{"formula": "CaPd4Ga6", "sg": "P-6m2", "case": "Al substituting for Ga (11-fold site), 8.33% Al", "xc": "r²SCAN", "lattice constant a [Å]": 7.386, "lattice constant c [Å]": 3.948, "mean distance from the doped site to its 11 nearest neighbours [Å]": 2.798, "change in volume per atom [%]": -0.315}
{"formula": "orthorhombic barium titanate", "case": "neutral O vacancy (next to 2 Ti), 30-site supercell", "xc": "r²SCAN", "remark": "doubtful: the moment doesn't fit the electron count, so bands are partly filled on this k-mesh", "net spin moment of the cell [μB]": 1.425, "largest spin moment on one atom [μB]": 0.247}
{"formula": "BeZn3S4", "sg": "P-43m", "xc": "PBEsol", "static dielectric constant": 8.7}
{"formula": "CoSb2O3Br2", "sg": "P-1", "case": "2D slab, thickness 1 layer", "xc": "r2SCAN+rVV10", "remark": "not the ground state", "ionization potential [eV]": 5.73}
{"formula": "2H-SnS2", "sg": "P-3m1", "case": "Ta substituting for Sn, 1 in 9", "xc": "r2SCAN50", "theoretical gap between filled and empty levels [eV]": 0.000, "largest spin moment on one atom [μB]": 0.500}
{"formula": "NaLiRa2Ag2As4", "sg": "C222", "xc": "PBEsol", "bulk modulus [GPa]": 50}
{"formula": "BaInGa2Ge (100) surface", "sg": "C2", "case": "4.8 Å thin film", "xc": "PBEsol", "theoretical band gap [eV]": 0.00}
{"formula": "Zr2Sn3S3Se7", "sg": "Cm", "case": "2D slab, thickness 1 layer", "xc": "r2SCAN+D3(BJ)", "remark": "doubtful", "ionization potential [eV]": 6.21}
{"formula": "CsGdZnTe3", "sg": "Cmcm", "case": "P substituting for Te (4-fold site), site fraction 1/18", "xc": "EV93", "net spin moment of the cell [μB]": 41, "largest spin moment on one atom [μB]": 6.748}
{"formula": "rubidium tellurate (Rb2TeO4)", "sg": "I4/mmm", "case": "neutral interstitial H atom, 35-site supercell", "xc": "HSE06", "theoretical widest gap near the Fermi level [eV]": 2.211, "theoretical gap between filled and empty levels [eV]": 0.000}
{"formula": "Fe3PtPd2", "sg": "Cmmm", "xc": "r²SCAN", "density of states within about 0.4 eV of the Fermi level [states/eV per atom]": 0.599, "spin polarisation near the Fermi level [%]": -55.28, "largest spin moment on one atom [μB]": 3.196}
{"formula": "SrPtGa", "sg": "P-6m2", "case": "neutral Ga vacancy, 24-site supercell", "xc": "TASK", "density of states within about 0.4 eV of the Fermi level [states/eV per atom]": 0.524}
{"formula": "As2O3", "sg": "P21", "case": "sheet, 1 layer", "xc": "r2SCAN+D3(BJ)-ATM", "cleavage energy [J/m2]": 0.25}
{"formula": "Th2Tl2Au2SeS5", "sg": "Amm2", "xc": "PBEsol", "mean distance from S to its 3 nearest neighbours [Å]": 2.674}
{"formula": "HgZn4Se2S2Te", "sg": "Pm", "xc": "r²SCAN", "formation energy [eV/atom]": -0.68}
{"formula": "SnMoS3Se", "sg": "C2/m", "case": "2D slab, 2 layers thick", "xc": "LDA (VWN)", "density of states within about 0.2 eV of the Fermi level [states/eV per atom]": 0.436}
{"formula": "Al5PSb2As2", "sg": "Cm", "xc": "PBEsol", "mean distance from As to its 4 nearest neighbours [Å]": 2.479, "mean distance from Sb to its 4 nearest neighbours [Å]": 2.635}
{"formula": "NbCoSi", "sg": "F-43m", "xc": "HSE06", "bulk modulus [GPa]": 217}
{"formula": "AgInBi", "sg": "Immm", "xc": "r²SCAN", "density of states within about 0.2 eV of the Fermi level [states/eV per atom]": 0.406}
{"formula": "SnPS3", "sg": "R-3", "xc": "LDA", "hole mass (harmonic mean over directions) [m_e]": 0.642}
{"formula": "Ni3Ag3Sn2 (11-20) surface", "sg": "R-3m", "case": "4.3 Å thin film", "xc": "HSE06", "work function [eV]": 4.22}
{"formula": "Pd12CuIn3", "sg": "P4/mmm", "case": "Ag substituting for Pd (site 1 of 5), site fraction 1/24", "xc": "PBEsol", "density of states within about 0.4 eV of the Fermi level [states/eV per atom]": 0.753}
{"formula": "Ta3W2Mo", "sg": "P3m1", "xc": "PET-OMat-S (machine-learned potential)", "bulk modulus [GPa]": 232}
{"formula": "InGa3Te2Se2", "sg": "R3m", "case": "Fe substituting for Ga (next to 1 Ga and 3 Se), site fraction 1/12", "xc": "r2SCAN+D3(BJ)", "lattice constant a [Å]": 3.990, "lattice constant c [Å]": 49.58, "mean distance from the doped site to its 4 nearest neighbours [Å]": 2.469, "change in volume per atom [%]": -0.278}
{"formula": "WC-type niobium nitride", "case": "Ge substituting for Nb, site fraction 1/18", "xc": "r2SCAN+SOC", "density of states within about 0.4 eV of the Fermi level [states/eV per atom]": 0.227}
{"formula": "Hf6N5 (110) surface", "sg": "C2/m", "case": "13.7 Å thin film", "xc": "r²SCAN", "surface energy [J/m2]": 2.40}
{"formula": "PtCu2", "sg": "P-3m1", "case": "(11-20) surface, 8.0 Å film", "xc": "PBEsol", "work function [eV]": 4.84}
{"formula": "YMoO3 (001) surface", "sg": "Pnma", "case": "10.4 Å thin film", "xc": "r²SCAN", "remark": "not the ground state; doubtful: two programs disagree under PBEsol", "largest spin moment on one atom [μB]": 1.870}
{"formula": "Sr2Bi2O2Te3", "sg": "C2/m", "case": "neutral Bi on the Sr site, 27-site supercell", "xc": "BEEF-vdW", "theoretical widest gap near the Fermi level [eV]": 0.931, "theoretical gap between filled and empty levels [eV]": 0.000}
{"formula": "LiLa2FeO6", "sg": "R-3", "case": "S substituting for O, 1 in 24", "xc": "PBEsol", "remark": "not the ground state", "substitution energy [eV]": 3.62}
{"formula": "ScPd14Zn", "sg": "P4/mmm", "case": "neutral Pd vacancy (site 2 of 5), 32 atoms per supercell, pure elements as reference", "xc": "PBEsol", "formation energy [eV]": 1.22}
{"formula": "Hf3Pd4Si4", "sg": "Immm", "case": "Ge substituting for Si (next to 6 Hf, 2 Pd and 1 Si), 12.5% Ge-doped", "xc": "HSE06", "density of states within about 0.4 eV of the Fermi level [states/eV per atom]": 0.224}